Relaxed structures from a DFT study of S on As's site at the As core of the Frank partial of vacancy type in GaAs (F-43m)

They can include metastable forms and reference structures, such as a clean host or a free molecule. Learned potentials proposed many of the starting structures, and made any amorphous part.

The defect in the dipole's cell (As307Ga308S, charge -1), relaxed in r2SCAN:
616
Lattice="21.3215 -21.2769 -1.8854 20.0624 21.2769 1.9412 0 0 16.0337" pbc="T T T"
Ga 10.266 -3.68 -0.054
Ga 26.328 -11.051 0.048
As 26.311 -8.586 0.045
Ga 28.551 -7.597 0.022
Ga 14.82 -7.413 0.049
Ga 7.855 -6.669 0.041
As 28.513 -5.189 0.029
As 14.851 -4.985 0.041
Ga 24.014 -4.544 0.046
As 7.898 -4.208 0.028
Ga 30.555 -3.863 0.045
Ga 3.351 -2.971 0.028
As 24.097 -2.108 0.038
Ga 29.535 -1.685 0.038
Ga 26.358 -1.217 0.025
Ga 12.68 -0.83 0.048
As 3.498 -0.487 0.038
As 19.122 -18.335 0.092
Ga 21.516 -17.577 0.093
As 21.616 -15.115 0.077
Ga 23.987 -14.345 0.069
Ga 16.96 -14.103 0.079
As 24.001 -11.878 0.059
As 17.015 -11.64 0.07
Ga 19.363 -10.952 0.068
Ga 12.432 -10.417 0.076
As 19.39 -8.501 0.06
As 12.449 -7.966 0.083
Ga 21.714 -7.757 0.057
As 33.075 -7.416 0.061
Ga 35.278 -6.236 0.072
As 21.713 -5.31 0.051
Ga 17.192 -4.34 0.054
As 35.283 -3.711 0.063
Ga 37.643 -2.837 0.063
As 17.244 -1.919 0.066
Ga 19.556 -1.172 0.055
As 37.716 -0.342 0.052
As 12.718 1.476 0.778
As 7.501 6.132 1.949
As 9.612 9.962 1.937
Ga 27.555 -14.312 2.041
Ga 29.726 -10.595 2.023
As 29.773 -8.127 2.042
As 25.159 -5.315 2.047
Ga 27.414 -4.373 2.035
As 4.491 -3.859 2.033
Ga 6.877 -3.212 2.043
As 27.722 -1.94 2.035
Ga 22.99 -1.249 2.046
Ga 16.076 -1.081 2.048
As 7.145 -0.72 2.043
As 34.07 -0.287 2.046
Ga 4.812 0.303 2.017
Ga 31.874 1.003 2.032
As 22.976 1.179 2.038
As 16.241 1.316 2.049
Ga 25.284 1.955 2.031
Ga 18.507 2.101 2.038
As 5.008 2.801 1.997
Ga 7.446 3.549 2.004
As 32.158 3.484 2.023
Ga 34.546 4.037 2.025
As 25.284 4.362 2.021
As 18.475 4.53 2.014
As 11.284 4.705 2.014
Ga 27.633 4.924 2.019
Ga 13.701 5.23 2.026
Ga 20.773 5.301 2.013
As 34.661 6.52 2.014
Ga 9.73 7.425 2.031
As 27.718 7.355 2.006
As 13.983 7.657 1.99
As 20.823 7.739 1.995
Ga 30.099 7.856 2.009
Ga 23.139 8.471 1.999
Ga 16.239 8.569 1.981
As 30.124 10.31 1.999
As 23.174 10.913 1.986
As 16.288 11.026 1.971
Ga 11.685 11.369 1.967
Ga 25.515 11.587 1.99
Ga 18.592 11.858 1.976
As 25.551 14.031 1.978
As 18.63 14.321 1.965
Ga 20.968 15.097 1.971
As 21.042 17.559 1.961
As 22.705 -18.403 2.1
Ga 17.951 -17.485 2.095
As 25.182 -15.148 2.067
As 18.083 -15.008 2.082
Ga 20.45 -14.278 2.081
As 20.501 -11.814 2.071
As 27.522 -11.796 2.053
As 13.555 -11.343 2.07
Ga 22.843 -11.05 2.064
Ga 15.91 -10.726 2.073
As 22.859 -8.589 2.059
As 15.932 -8.277 2.07
Ga 25.172 -7.77 2.051
As 8.956 -7.587 2.053
Ga 18.279 -7.628 2.065
Ga 11.306 -6.987 2.058
Ga 31.894 -6.745 2.062
As 18.298 -5.19 2.062
As 11.323 -4.508 2.056
Ga 20.612 -4.456 2.057
Ga 13.741 -4.178 2.063
As 31.888 -4.234 2.055
Ga 34.057 -2.91 2.059
As 20.684 -2.018 2.051
As 13.718 -1.794 2.066
Ga 38.96 0.463 2.054
As 12.683 1.523 3.283
Ga 14.992 2.149 3.949
As 19.976 20.883 3.949
As 12.453 -7.951 4.04
Ga 28.531 -7.567 4.048
As 28.5 -5.167 4.049
Ga 3.353 -2.962 4.029
As 17.237 -1.905 4.042
Ga 29.533 -1.681 4.022
Ga 19.551 -1.164 4.042
As 3.503 -0.478 4
Ga 1.17 0.402 3.996
As 30.534 0.512 4.042
Ga 35.365 0.531 4.041
As 26.389 1.157 4.046
Ga 21.842 2.02 4.04
As 8.568 2.622 4.041
As 35.627 3.059 4.034
Ga 11.02 3.349 4
Ga 3.786 3.651 3.984
As 28.728 4.121 4.044
As 15.039 4.546 3.97
As 21.88 4.453 4.023
Ga 31.119 4.481 4.039
Ga 24.192 5.19 4.037
Ga 17.325 5.352 4
As 31.213 6.936 4.019
Ga 33.581 7.477 4.022
As 24.258 7.618 4.002
As 17.401 7.787 3.984
Ga 26.6 8.267 3.988
Ga 12.797 8.35 4
Ga 19.701 8.58 3.996
As 26.635 10.698 3.988
As 12.903 10.78 3.976
As 19.736 11.03 3.983
Ga 29.011 11.234 4
Ga 15.13 11.809 3.976
Ga 22.061 11.786 3.988
As 22.11 14.242 3.977
As 15.155 14.284 3.964
Ga 24.462 14.949 3.984
Ga 17.47 15.146 3.967
As 17.508 17.614 3.956
Ga 19.876 18.407 3.96
As 19.123 -18.336 4.103
Ga 21.515 -17.579 4.105
As 21.614 -15.117 4.086
Ga 23.982 -14.347 4.076
Ga 16.963 -14.109 4.086
As 23.993 -11.88 4.071
As 17.017 -11.645 4.076
Ga 19.367 -10.954 4.076
Ga 26.315 -11.05 4.059
Ga 12.44 -10.403 4.059
As 26.305 -8.584 4.06
As 19.394 -8.503 4.069
Ga 21.719 -7.76 4.065
Ga 14.822 -7.394 4.085
As 33.069 -7.405 4.077
Ga 7.858 -6.656 4.06
Ga 35.276 -6.233 4.076
As 21.718 -5.313 4.06
As 14.846 -4.963 4.093
Ga 24.02 -4.548 4.055
Ga 17.19 -4.327 4.064
As 7.903 -4.189 4.064
Ga 30.552 -3.856 4.057
As 35.281 -3.709 4.063
Ga 37.641 -2.836 4.07
As 24.1 -2.112 4.053
Ga 26.362 -1.224 4.051
Ga 12.691 -0.771 4.069
As 37.715 -0.34 4.057
Ga 8.247 0.127 4.134
As 19.541 1.267 4.071
As 10.911 6.856 4.053
Ga 10.268 -3.65 4.158
As 10.347 -1.227 4.788
Ga 28.606 1.831 4.8
Ga 9.557 7.602 5.866
As 9.539 10.076 5.949
As 4.471 -3.854 6.039
Ga 4.675 0.348 6.024
Ga 31.933 0.884 6.043
As 22.93 1.17 6.042
Ga 25.209 1.917 6.037
Ga 18.351 2.123 6.048
As 4.97 2.831 5.998
As 32.156 3.421 6.032
Ga 7.396 3.642 6.006
Ga 34.533 4.027 6.037
As 25.319 4.345 6.026
As 18.447 4.548 6.025
Ga 13.855 5.108 6.016
Ga 27.654 5.061 6.024
Ga 20.758 5.293 6.022
As 7.405 6.206 5.951
As 34.662 6.512 6.028
As 27.704 7.456 6.013
As 14.008 7.561 5.963
As 20.837 7.735 5.995
Ga 30.103 7.876 6.017
Ga 16.249 8.529 6
Ga 23.15 8.476 6.002
As 30.133 10.327 6.007
As 23.181 10.917 5.993
As 16.286 10.996 5.977
Ga 11.678 11.384 5.967
Ga 25.526 11.575 5.998
Ga 18.588 11.85 5.986
As 25.559 14.027 5.991
As 18.628 14.314 5.972
Ga 20.968 15.098 5.977
As 21.043 17.561 5.965
As 22.703 -18.403 6.117
Ga 17.952 -17.484 6.105
As 25.155 -15.147 6.097
As 18.086 -15.007 6.093
Ga 20.455 -14.278 6.094
Ga 27.512 -14.308 6.073
As 20.501 -11.814 6.083
As 27.501 -11.792 6.076
As 13.546 -11.321 6.076
Ga 22.842 -11.051 6.079
Ga 15.911 -10.741 6.081
Ga 29.681 -10.553 6.055
As 22.859 -8.59 6.072
As 15.937 -8.299 6.075
As 29.761 -8.093 6.069
Ga 25.171 -7.77 6.068
As 8.976 -7.589 6.059
Ga 18.279 -7.629 6.072
Ga 11.36 -7.101 6.068
Ga 31.89 -6.726 6.075
As 25.16 -5.315 6.062
As 18.294 -5.192 6.067
As 11.409 -4.673 6.067
Ga 20.608 -4.46 6.062
Ga 27.413 -4.368 6.062
As 31.884 -4.217 6.07
Ga 13.739 -4.005 6.076
Ga 6.837 -3.17 6.056
Ga 34.072 -2.921 6.068
As 20.653 -2.023 6.057
As 27.741 -1.938 6.054
As 13.842 -1.555 6.089
Ga 22.966 -1.258 6.053
Ga 16.189 -1.017 6.054
As 6.927 -0.641 6.069
As 34.131 -0.314 6.055
Ga 38.967 0.461 6.062
As 16.014 1.386 6.068
As 12.062 3.459 6.231
As 10.376 -1.194 7.316
Ga 28.605 1.835 7.273
Ga 8.334 0.222 7.941
As 10.686 6.943 7.878
As 7.916 -4.182 8.037
Ga 10.277 -3.622 7.966
Ga 3.356 -2.955 8.043
Ga 26.359 -1.217 8.044
Ga 1.168 0.402 8.035
As 30.531 0.516 8.041
As 26.388 1.163 8.033
As 19.542 1.269 8.024
Ga 21.842 2.022 8.042
As 8.597 2.83 8.021
As 35.628 3.056 8.042
Ga 3.783 3.654 8.004
As 28.726 4.129 8.011
Ga 10.733 4.422 8.048
As 21.881 4.456 8.027
Ga 31.119 4.482 8.019
Ga 24.192 5.192 8.01
As 31.213 6.938 8.019
Ga 33.577 7.491 8.025
As 24.255 7.621 8.014
As 17.452 7.788 7.992
Ga 12.835 8.227 7.955
Ga 26.598 8.266 8.034
Ga 19.739 8.587 7.998
As 12.879 10.695 7.956
As 26.635 10.699 8.014
As 19.749 11.035 7.989
Ga 29.009 11.235 8.01
Ga 15.112 11.774 7.971
Ga 22.07 11.792 7.995
As 22.112 14.247 7.984
As 15.144 14.262 7.966
Ga 24.46 14.954 7.987
Ga 17.464 15.137 7.972
As 17.507 17.61 7.962
Ga 19.88 18.408 7.968
As 19.999 20.886 7.956
As 19.121 -18.336 8.113
Ga 21.514 -17.577 8.118
As 21.615 -15.115 8.106
Ga 23.983 -14.343 8.11
Ga 16.965 -14.106 8.097
As 23.99 -11.878 8.092
As 17.019 -11.643 8.088
Ga 19.367 -10.953 8.086
Ga 26.311 -11.05 8.087
Ga 12.434 -10.412 8.091
As 26.303 -8.584 8.079
As 19.394 -8.501 8.077
As 12.451 -7.957 8.097
Ga 21.718 -7.758 8.075
Ga 28.53 -7.571 8.085
Ga 14.819 -7.393 8.064
As 33.073 -7.424 8.071
Ga 7.866 -6.651 8.055
Ga 35.277 -6.242 8.082
As 21.716 -5.311 8.067
As 28.5 -5.169 8.077
As 14.846 -4.959 8.053
Ga 24.017 -4.545 8.065
Ga 17.19 -4.32 8.067
Ga 30.549 -3.854 8.078
As 35.282 -3.715 8.077
Ga 37.641 -2.839 8.079
As 24.098 -2.109 8.056
As 17.231 -1.898 8.078
Ga 29.531 -1.678 8.064
Ga 19.546 -1.163 8.069
Ga 12.694 -0.592 8.068
As 3.503 -0.47 8.052
As 37.715 -0.343 8.069
Ga 35.366 0.528 8.067
As 15.081 4.539 8.066
Ga 17.357 5.356 8.057
Ga 14.934 2.138 8.181
As 12.581 1.742 8.833
Ga 9.489 7.592 9.857
As 9.537 10.058 9.939
Ga 11.69 11.361 9.948
As 4.504 -3.843 10.045
Ga 6.893 -3.179 10.037
As 13.699 -1.726 10.05
As 7.175 -0.67 10.016
Ga 4.819 0.314 10.031
As 22.973 1.183 10.048
Ga 25.281 1.959 10.046
As 4.982 2.814 10.023
As 32.158 3.484 10.039
Ga 7.394 3.596 10.021
Ga 34.547 4.036 10.043
As 25.28 4.365 10.034
Ga 27.63 4.926 10.035
Ga 20.789 5.306 10.04
As 7.387 6.179 9.982
As 34.664 6.52 10.03
As 27.718 7.358 10.023
As 14.099 7.673 9.954
As 20.836 7.745 10.017
Ga 30.1 7.857 10.025
Ga 23.15 8.478 10.018
Ga 16.337 8.596 9.986
As 30.127 10.312 10.015
As 23.184 10.922 10.003
As 16.31 11.04 9.979
Ga 25.524 11.598 10.007
Ga 18.612 11.872 9.989
As 25.563 14.045 9.994
As 18.639 14.33 9.979
Ga 20.978 15.108 9.986
As 21.047 17.568 9.977
As 22.707 -18.404 10.125
Ga 17.95 -17.487 10.115
As 25.186 -15.153 10.119
As 18.082 -15.011 10.103
Ga 20.449 -14.279 10.107
Ga 27.557 -14.311 10.121
As 20.498 -11.815 10.094
As 27.516 -11.801 10.096
As 13.555 -11.343 10.083
Ga 22.838 -11.049 10.095
Ga 15.91 -10.725 10.086
Ga 29.729 -10.625 10.101
As 22.854 -8.588 10.083
As 15.932 -8.275 10.077
As 29.776 -8.151 10.085
Ga 25.165 -7.768 10.082
As 8.961 -7.583 10.064
Ga 18.278 -7.624 10.078
Ga 11.31 -6.978 10.07
Ga 31.896 -6.756 10.078
As 25.155 -5.313 10.073
As 18.297 -5.185 10.071
As 11.326 -4.496 10.065
Ga 20.611 -4.453 10.069
Ga 27.405 -4.361 10.077
As 31.89 -4.245 10.074
Ga 13.733 -4.122 10.059
Ga 34.058 -2.915 10.074
As 20.679 -2.014 10.062
As 27.716 -1.931 10.067
Ga 22.986 -1.245 10.06
Ga 16.071 -1.064 10.073
As 34.069 -0.289 10.062
Ga 38.958 0.462 10.071
Ga 31.875 1.003 10.05
As 16.239 1.331 10.062
Ga 18.506 2.105 10.055
As 18.494 4.535 10.054
Ga 13.966 5.272 10.097
As 11.558 4.74 10.467
As 12.753 1.479 11.366
As 10.885 6.894 11.706
Ga 12.922 8.309 11.943
As 12.453 -7.955 12.05
Ga 3.353 -2.966 12.042
Ga 29.534 -1.685 12.039
As 3.502 -0.483 12.009
Ga 1.17 0.401 12.011
Ga 15.034 2.14 11.997
As 8.583 2.566 12.019
Ga 3.789 3.644 12.026
As 21.89 4.455 12.048
As 31.213 6.936 12.035
Ga 33.581 7.476 12.036
As 24.26 7.621 12.024
As 17.42 7.79 12.018
Ga 26.602 8.27 12.007
Ga 19.718 8.585 12.022
As 12.896 10.743 11.958
As 26.639 10.702 12.005
As 19.744 11.036 12
Ga 29.015 11.237 12.015
Ga 15.134 11.792 11.981
Ga 22.069 11.794 12.004
As 15.152 14.27 11.973
As 22.118 14.251 11.992
Ga 24.472 14.961 11.999
Ga 17.469 15.14 11.981
As 17.506 17.609 11.971
Ga 19.874 18.405 11.977
As 19.974 20.882 11.966
As 19.123 -18.338 12.122
Ga 21.516 -17.582 12.128
As 21.617 -15.118 12.113
Ga 23.987 -14.35 12.116
Ga 16.957 -14.109 12.102
As 23.995 -11.882 12.099
As 17.013 -11.645 12.091
Ga 26.318 -11.053 12.098
Ga 19.361 -10.953 12.094
Ga 12.44 -10.406 12.072
As 26.305 -8.587 12.085
As 19.388 -8.501 12.084
Ga 21.712 -7.757 12.083
Ga 28.538 -7.584 12.085
Ga 14.82 -7.392 12.086
As 33.078 -7.434 12.076
Ga 7.856 -6.663 12.068
Ga 35.279 -6.242 12.086
As 21.711 -5.31 12.075
As 28.506 -5.18 12.076
As 14.846 -4.958 12.078
Ga 24.012 -4.543 12.074
Ga 17.191 -4.329 12.076
As 7.899 -4.198 12.06
Ga 30.554 -3.862 12.077
As 35.283 -3.716 12.076
Ga 37.642 -2.838 12.086
As 24.093 -2.107 12.069
As 17.239 -1.908 12.055
Ga 19.553 -1.166 12.058
Ga 26.353 -1.216 12.071
Ga 12.684 -0.812 12.108
As 37.714 -0.342 12.074
Ga 8.237 0.082 12.144
As 30.534 0.509 12.059
Ga 35.364 0.527 12.058
As 26.386 1.163 12.062
As 19.55 1.265 12.083
Ga 21.848 2.021 12.056
As 35.625 3.056 12.052
As 28.727 4.12 12.058
As 15.088 4.534 12.103
Ga 31.118 4.481 12.055
Ga 24.199 5.193 12.057
Ga 17.369 5.353 12.06
Ga 10.267 -3.677 12.172
Ga 11.07 3.058 12.198
As 10.341 -1.263 12.812
Ga 28.606 1.83 12.816
Ga 9.736 7.231 13.925
As 9.651 9.852 13.903
Ga 29.792 -10.7 14.045
Ga 4.666 0.32 14.041
As 5.003 2.799 14.02
As 32.154 3.419 14.048
Ga 7.47 3.523 14.033
As 25.324 4.347 14.045
Ga 27.658 5.059 14.041
As 7.476 6.092 14
As 34.658 6.512 14.044
As 27.705 7.455 14.03
As 13.989 7.579 13.995
As 20.833 7.734 14.026
Ga 30.104 7.877 14.033
Ga 16.24 8.547 14.014
Ga 23.148 8.475 14.026
As 30.133 10.327 14.023
As 23.178 10.916 14.011
As 16.285 11.009 13.994
Ga 11.684 11.344 13.959
Ga 25.523 11.572 14.015
Ga 18.591 11.853 13.999
As 25.556 14.023 14.006
As 18.629 14.316 13.989
Ga 20.969 15.097 13.992
As 21.043 17.559 13.981
As 22.717 -18.405 14.131
Ga 17.948 -17.485 14.121
As 25.203 -15.158 14.112
As 18.079 -15.007 14.109
Ga 20.446 -14.277 14.109
Ga 27.588 -14.333 14.117
As 20.497 -11.813 14.099
As 27.544 -11.82 14.084
As 13.543 -11.322 14.093
Ga 22.837 -11.046 14.096
Ga 15.907 -10.74 14.094
As 22.853 -8.585 14.087
As 15.932 -8.298 14.083
As 29.801 -8.202 14.057
Ga 25.165 -7.764 14.083
As 8.969 -7.595 14.074
Ga 18.275 -7.633 14.088
Ga 11.357 -7.125 14.083
Ga 31.897 -6.765 14.08
As 25.156 -5.31 14.077
As 18.292 -5.197 14.081
As 11.41 -4.704 14.077
Ga 20.605 -4.461 14.079
Ga 27.41 -4.363 14.073
As 31.893 -4.247 14.077
Ga 13.749 -4.063 14.083
As 4.453 -3.88 14.054
Ga 6.82 -3.227 14.059
Ga 34.073 -2.933 14.083
As 20.654 -2.026 14.072
As 27.737 -1.934 14.066
As 13.862 -1.626 14.091
Ga 22.964 -1.257 14.07
Ga 16.203 -1.047 14.082
As 6.896 -0.719 14.052
As 34.129 -0.321 14.071
Ga 38.968 0.46 14.079
Ga 31.934 0.882 14.059
As 22.932 1.17 14.059
As 16.054 1.357 14.09
Ga 25.21 1.92 14.056
Ga 18.384 2.114 14.07
Ga 34.53 4.026 14.053
As 11.423 4.4 14.136
As 18.469 4.539 14.072
Ga 13.769 5.125 14.077
Ga 20.775 5.293 14.053
As 10.337 -1.266 15.336
Ga 28.606 1.832 15.29
Ga 8.228 0.072 15.97
As 26.389 1.162 16.05
As 8.579 2.545 16.048
Ga 3.808 3.639 16.021
As 28.728 4.126 16.029
Ga 31.12 4.482 16.036
Ga 24.201 5.19 16.032
As 31.212 6.937 16.036
S 10.88 7.177 15.974
Ga 33.575 7.491 16.042
As 24.255 7.618 16.033
As 17.4 7.783 16.022
Ga 12.885 8.377 15.991
Ga 19.701 8.575 16.021
As 26.632 10.694 16.03
As 12.896 10.799 15.982
As 19.731 11.024 16.008
Ga 29.005 11.23 16.026
Ga 15.137 11.816 15.995
Ga 22.056 11.779 16.013
As 22.098 14.233 16.001
As 15.154 14.29 15.984
Ga 24.446 14.933 16.004
Ga 17.473 15.149 15.991
As 17.512 17.617 15.979
Ga 19.884 18.41 15.985
As 20.001 20.886 15.973
Ga 1.17 0.401 16.051
As 30.531 0.511 16.057
Ga 35.365 0.527 16.082
As 19.554 1.258 16.05
Ga 21.851 2.017 16.063
As 35.625 3.055 16.058
As 15.002 4.549 16.094
As 21.893 4.45 16.052
Ga 17.303 5.347 16.063
Ga 26.598 8.263 16.051
Ga 15.013 2.154 16.177
Ga 11.04 3.193 16.183
